Simulation summary

Task: estimate the HSE06 result for BiAs3O6 in No. 4.
Answer: calculated least direct gap 3.74 eV, calculated band gap with spin-orbit coupling 3.46 eV, density 4.86 g/cm³ and energy above competing phases 40 meV/atom

Q: What does r2SCAN+rVV10 give for Cd2TeS in Pna21?
A: The calculated least direct gap is 1.36 eV.

Task: estimate the r2SCAN result for Na12B3N7 in No. 1.
Answer: calculated least direct gap 0.67 eV

Q: What does HSE06 give for orthorhombic perovskite sodium tantalate in No. 62?
A: The calculated least direct gap is 4.17 eV, the density is 7.12 g/cm³ and the energy above competing phases is -51 meV/atom.
Experimentally, NaTaO3 (Pnma) has a band gap of 4.0 eV (perovskite, approximate) and a density of 7.127 g/cm³ (single crystal).